Calculated properties

1. ordered GeSe0.5Te0.5 (No. 11), ultrathin sheet, 1 layer thick: rev-vdW-DF2 cleaving energy 0.49 J/m²